With ωB97X-D3(BJ), we obtain for the gas-phase abstraction Zr(N(CH3)2)4 + CH3 → Zr(CH3NCH2)(N(CH3)2)3 + CH4 a distance between the C and H atoms of the reacting bond in the first reactant of 1.10 Å, a first-reactant Mayer bond order for the C–H bond that undergoes reaction of 0.95, a Hirshfeld charge q_Zr in reactant 1 of 0.67 e and a reaction-centre C charge in the first reactant by Hirshfeld partitioning of -0.07 e. With HSE06 on r²SCAN geometries, we obtain for an O atom (bonded to 1 In and 2 Ga at 1.95 to 2.28 Å) in a-InGaO (In:Ga = 2:1) (defect-free, melt-quenched sample 3) (remark: such values missed their lab check; a learned potential made the glass) a ¹⁷O C_Q of -4.73 MHz. With r²SCAN on HSE06 geometries, we obtain for the Ti_Hf defect in polar orthorhombic HfO2 (space group Pca21, orthorhombic) (charge -2, spin 1, about C1 symmetry, nucleus: Ti with 7 O at 2.15 to 2.40 Å, part of the defect and with the most spin) (remark: the electron may be partly the host's own) a net spin within the atom's Voronoi cell of 1.576 electrons. Calculations on B on Si's site with added H near the interface of nitrided SiO2 on 4H-SiC(11-20) (site 1.9 Å into 4H-SiC from slab interface 1) with HSE (remark: one site in one model; one charge is only metastable; its depth differs with its charge; this method missed its lab check) yield an ε(0/-2) − E_VBM, 4H-SiC of 3.68 eV and an ε(-1/-2) − E_VBM, 4H-SiC of 3.67 eV.